SrAg₄Sb₂ in R3̄m, r2SCAN structure | LAK + Boltzmann transport with a constant mean free path (remark: not checked against measurements) | transverse orbital magnetoresistance ratio averaged over three axes for field times mean free path of 100 T nm 1.8 % | transverse orbital magnetoresistance ratio averaged over three axes for field times mean free path of 1000 T nm 76 % | longitudinal orbital magnetoresistance Δρ/ρ at Bℓ = 100 T nm, averaged over three axes 0.61 % | longitudinal orbital magnetoresistance Δρ/ρ at Bℓ = 1000 T nm, averaged over three axes 18 %
Hg in P6/mmm, r2SCAN structure | HSE06 + Boltzmann transport with a constant mean free path (remark: not checked against measurements; the lattice has imaginary phonons at 295 K in one or more functionals) | transverse orbital magnetoresistance ratio averaged over three axes for field times mean free path of 100 T nm 1.2 % | transverse orbital magnetoresistance ratio averaged over three axes for field times mean free path of 1000 T nm 44 % | longitudinal orbital magnetoresistance Δρ/ρ at Bℓ = 100 T nm, averaged over three axes 0.29 % | longitudinal orbital magnetoresistance Δρ/ρ at Bℓ = 1000 T nm, averaged over three axes 6.3 %
ScPdGa in Pnma, r2SCAN structure, axes b < a < c | LAK + Boltzmann transport with a constant mean free path (remark: not checked against measurements) | transverse orbital magnetoresistance ratio averaged over three axes for field times mean free path of 100 T nm 2.3 % | transverse orbital magnetoresistance ratio averaged over three axes for field times mean free path of 1000 T nm 50 % | longitudinal orbital magnetoresistance Δρ/ρ at Bℓ = 100 T nm, averaged over three axes 0.97 % | longitudinal orbital magnetoresistance Δρ/ρ at Bℓ = 1000 T nm, averaged over three axes 17 %
Nb₂InC MAX phase in P6₃/mmc, r2SCAN structure | LAK + Boltzmann transport with a constant mean free path (remark: not checked against measurements) | transverse orbital magnetoresistance ratio averaged over three axes for field times mean free path of 100 T nm 1.0 % | transverse orbital magnetoresistance ratio averaged over three axes for field times mean free path of 1000 T nm 27 % | longitudinal orbital magnetoresistance Δρ/ρ at Bℓ = 100 T nm, averaged over three axes 0.53 % | longitudinal orbital magnetoresistance Δρ/ρ at Bℓ = 1000 T nm, averaged over three axes 13 %